Computed values

With r2SCAN+rVV10, we obtain for a vacuum-separated ZrO2 (001) slab containing 2 cation planes and constructed from the non-centrosymmetric orthorhombic structure (space group Pca2_1) (polar axis: c, adsorbed H2O: 2 per face, cell area: 27 Å²) (remark: not checked against measurements; includes the effect of the field from its faces' net charge; it may have no barrier to the lower form; only metastable) an excess stress per face along the cell's 5.06 Å edge (positive if tensile) of -1.42 N/m, an excess stress per face perpendicular to the cell's 5.06 Å edge (positive if tensile) of 1.26 N/m and a magnitude of the shear excess stress per face along the cell's 5.06 Å edge of 0.05 N/m.